Computed values

HfSnS2Te2 [P-3m1], +1% biaxial strain in the (0001) plane by HSE06+D3(BJ) -> calculated VBM–CBM gap 0.00 eV
tetragonal ZnRb$_2$Cl$_2$Br$_2$ [#139] by LDA -> cell volume per atom 27.8 Å^3/atom
orthorhombic Al$_5$P$_2$Bi$_3$ [#44] by WC -> DOS near E$_F$ (about ±0.2 eV) 0.028 states/eV per atom
tetragonal ScSF [#129] by B3PW91 -> calculated VBM–CBM gap 2.08 eV
rhombohedral ordered LuTe$_{0.5}$S$_{0.5}$ [#166] by HSE06 -> formation energy per atom -1.66 eV atom⁻¹
CdO [Fm-3m], +1.6% biaxial strain in the (001) plane, other dimensions held by PBEsol -> DOS near E$_F$ (about ±0.2 eV) 0.231 states/eV per atom, Fermi-surface average of v$_F$ 2.291 10⁵ m/s, E(ε) − E(0) 6.100 meV/atom, direction-averaged in-plane stress σ$_{ip}$ (positive for tension) 4.628 GPa
orthorhombic Lu$_2$Ba$_2$O$_5$ [#46] by MACE-MPA-0 (machine-learned potential) -> cell volume per atom 18.1 Å^3/atom
orthorhombic ordered PbSnS$_{1.5}$Te$_{0.5}$ [#25], -2.4% [100] uniaxial strain by PBEsol -> calculated VBM–CBM gap 0.00 eV